gaseous GeH3(OiPr), name: isopropoxygermane | binary-encounter-Bethe (BEB) theory on G0W0 levels//ωB97X-D3(BJ) (remark: not checked against measurements) | total electron-impact ionization cross section at 12 eV: 0.255 Å² | total electron-impact ionization cross section at 15 eV: 1.70 Å² | total electron-impact ionization cross section at 20 eV: 5.14 Å² | total electron-impact ionization cross section at 30 eV: 10.2 Å² | total electron-impact ionization cross section at 50 eV: 14.2 Å² | total electron-impact ionization cross section at 70 eV: 15.0 Å²
amorphous Al2O3 with 7.2 × 10¹⁴ F atoms/cm², etch step *AlF2 + *O + HF(g) + H2O(g) → *AlF2-F + *O-H + H2O(g), where F is shared with Al (HF splitting its H-F bond over AlF2 and O, with H2O as the proton's relay), initial coordination shell of the Al atom at the site: 2 F at 1.65 and 1.72 Å, 2 O at 1.79 and 1.82 Å, supercell area 1.11 nm² | HSE06-D3(BJ)//r²SCAN+rVV10 (remark: not checked against measurements; a higher saddle may lie on the way; one patch of a glass that a learned potential made; one site of one small amorphous model; other bonds change too; the barrier may be largely the molecule's release from another site; the molecule first splits at other atoms; the saddle covers only a later part of the step; the surface is metastable, as it has a lower form) | activation barrier (from the adsorbed state): 0.71 eV | transition-state energy (relative to the separated reactants): -1.44 eV
reaction CO* → C* + O* on Si-terminated tetragonal WSi2(112) precovered with 9.6 CO per nm², cell cross-section 1.24 nm^2 | harmonic transition-state theory on RPBE//rev-vdW-DF2 (remark: the layer has a lower arrangement that the search missed; the surface itself rearranges; the search may have missed a lower arrangement of the layer; may include a further rebuilding of the surface; the layer is metastable) | log10 of the reaction probability per collision from the gas (300 °C, if the layer doesn't block it): -20.0
amorphous InGaZnO4 with 6.9 OH per nm², C atom (in C3H7AlO; bonded to 3 H and C; one of 2 alike) of the adsorbed product of the step O-H* + O-AlMe(OiPr)* → (O)2Al(OiPr)* + CH4 (earlier: AlMe2(OiPr) monomer binds at O-H and loses Me as CH4), coverage 0.86 per nm² | PBEsol ΔSCF on r²SCAN+rVV10 geometries (remark: not checked against measurements; one small patch, and a learned potential made the glass; the surface is metastable, as it has a lower form; the product may have lower forms) | core-level C 1s binding-energy shift (relative to C bonded to 3 H and C in gaseous AlMe2(OiPr)): -0.69 eV
In-Ga-Zn oxide (amorphous, 5:1:6 metal atomic ratio), O atom (bonded to 1 In and 3 Zn; 3.56 Å from the defect) at interstitial H (charge -1; as a hydroxyl; nearest metals Zn at 2.3 Å, Zn at 2.4 Å, Zn at 2.5 Å, In at 2.9 Å and Zn at 2.9 Å) | HSE06 on r²SCAN geometries (remark: such values missed their lab check; a learned potential made the glass; it may ionize in a larger cell; metals trap two of the electrons, and in HSE06 such forms are almost never as stable as charge +1; includes a lasting rearrangement of the glass) | quadrupole coupling C_Q of ¹⁷O: -1.73 MHz
Si self-diffusion along the Σ9 (114)[1-10] symmetric tilt grain boundary in diamond-cubic Si, charge 0 | r²SCAN (remark: not checked against measurements) | activation energy including any defect formation (along [1-10]): 2.77 eV | activation energy including any defect formation (along [22-1]): 3.40 eV
In-Ga-Zn oxide (amorphous, 3:1:1 metal atomic ratio), In atom (neighbours O at 2.05, 2.09, 2.15 and 2.18 Å; H at 1.81 Å; nearest metal Zn at 3.08 Å; 1.81 Å from the defect) at interstitial H (charge -1; as H on metal; nearest metals In at 1.8 Å, In at 1.9 Å, In at 3.1 Å, In at 3.3 Å and Ga at 3.4 Å) | HSE06 on r²SCAN geometries (remark: such values missed their lab check, which had only other elements; a learned potential made the glass; usually not the lowest form at this charge; the sign means little, as η is near 1) | quadrupole coupling C_Q of ¹¹⁵In: 154 MHz | field-gradient asymmetry η: 0.93
quartz (silicon(IV) oxide) [No. 154], As_Si–Ga_Si center, charge +1, spin 1/2, about C1 symmetry, nucleus: Ga with 4 O at 1.75 to 1.94 Å, part of the defect, 1.94 Å from the atom with the most spin | PBEsol on HSE06 geometries (remark: HSE06, which gave the structure, may spread the hole too far; the sign means little, as η is near 1) | quadrupole coupling eQVzz/h of ⁶⁹Ga: -41.6 MHz
bare Ni(111), ordered monolayer of the thiol C12H10S (R-SH → RS* + ½ H2, R = biphenyl-4-yl), 3.85 molecules per nm², 2 per cell | optB88-vdW on rev-vdW-DF2 geometries (remark: not checked against measurements; noisy by about 0.05 eV) | work function of the uncoated surface: 5.39 eV
the reaction MoOBr* → MoBr* + O* on Si-terminated Mo3Si(110) precovered with 17.7 Si per nm², 1.35 nm² cell | harmonic transition-state theory on optB88-vdW//rev-vdW-DF2 (remark: the same calculation in rev-vdW-DF2 missed its lab check on clean surfaces' barriers; the surface itself rearranges; the saddle has no imaginary mode on a rigid slab; the search may have missed a lower arrangement of the layer) | log10 of the forward rate constant in s⁻¹ (200 °C): 7.0 | log10 of the forward rate constant in s⁻¹ (300 °C): 7.9 | log10 of the forward rate constant in s⁻¹ (400 °C): 8.6
splitting of surface-bound MoN(PF3) into surface-bound Mo(PF3) and one nitrogen adatom on the (001) face of beta-Mo2N terminated by molybdenum and nitrogen | RPBE//rev-vdW-DF2 (remark: this method puts whole depositions too far uphill; a ligand is bound by another atom than usual) | reaction energy (each species adsorbed separately): 0.11 eV
gaseous Rh(CO)(PMe3), name: carbonyl(trimethylphosphine)rhodium | G0W0@ωB97X-D3(BJ)//ωB97X-D3(BJ) (remark: not checked against measurements) | binding energy of occupied level 7 (counted from the highest, with levels of like energy grouped): 8.9 eV | binding energy of occupied level 8 (counted from the highest, with levels of like energy grouped): 10.1 eV | binding energy of occupied level 9 (counted from the highest, with levels of like energy grouped): 12.3 eV | binding energy of occupied level 10 (counted from the highest, with levels of like energy grouped): 14.2 eV | binding energy of occupied level 11 (counted from the highest, with levels of like energy grouped): 14.6 eV | binding energy of occupied level 12 (counted from the highest, with levels of like energy grouped): 14.7 eV